Simulation summary

LDA gives NiAs-type IrSn [P6_3/mmc, no. 194] a density of states within about 0.2 eV of the Fermi level of 0.400 states/eV per atom and a mean Fermi velocity of 7.628 10⁵ m/s. PBEsol predicts that tetragonal Y2SeO6 [I-42m, no. 121] has a volume of 13.3 Å³/atom. v2-sregTM gives tetragonal Ti3Mo2Al [P4/mmm, no. 123] (pressure: 4 GPa) a density of states within about 0.2 eV of the Fermi level of 1.005 states/eV per atom. HSE06 gives orthorhombic ordered Ba0.25Ca0.75S [Cmmm, no. 65] an energy of formation of -2.24 eV/atom. PBEsol gives MgCd4S2Se3 [R3m] a volume of 26.4 Å³/atom. PBEsol gives tetragonal Ag5Au2 [I4/mmm, no. 139] ((100) plane strained biaxially by -2%) (remark: doubtful: the k-mesh, or the interpolation on it, may be too coarse) a density of states within about 0.2 eV of the Fermi level of 0.250 states/eV per atom. PET-OMAD-S (machine-learned potential) predicts that rhombohedral Rh3Cu2 [R-3m, no. 166] (remark: without LO-TO splitting) has a top optical phonon of 251 cm-1. HSE06 predicts that orthorhombic Hg3Be2Se4Te [Imm2, no. 44] has a calculated band gap of 0.60 eV. HSE06 gives monoclinic CaMgHg2Zn3S7 [Cm, no. 8] (pressure: 0.5 GPa) a lattice constant a of 29.20 Å, a lattice constant b of 4.016 Å, a lattice constant c of 5.631 Å, a density of 4.540 g/cm³, a mean distance to the nearest neighbour of 2.404 Å and a shortest distance from S to its first shell of neighbours of 2.324 Å. HSE06 predicts that SrAg2Te2 [C2/c] has a calculated smallest direct gap of 1.819 eV, a shear modulus (Hill average) of 11.38 GPa, a Young's modulus (Hill average) of 30.51 GPa, an energy relative to the P-3m1 structure of 75.87 meV/atom, a Poisson's ratio (Hill average) of 0.340 and a longitudinal speed of sound in a polycrystal of 2.836 km/s. MACE-MPA-0 (machine-learned potential) predicts that double perovskite La2ZnPtO6 has a lowest optical phonon at the zone centre (negative if imaginary) of 67.40 cm⁻¹. PBEsol gives Co6Mg3Al2Si [Immm] (at 1.5 GPa) a calculated band gap of 0.00 eV.